Calculations on ZnLi [Cmmm] with DFT (PBE) yield an average distance from Zn to its 12 nearest neighbors of 2.806 Å. With DFT (PBE), we obtain for Pt3Zn2Ni [C2/m] an average distance from Zn to its 12 nearest neighbors of 2.731 Å and an average distance from Ni to its 12 nearest neighbors of 2.710 Å.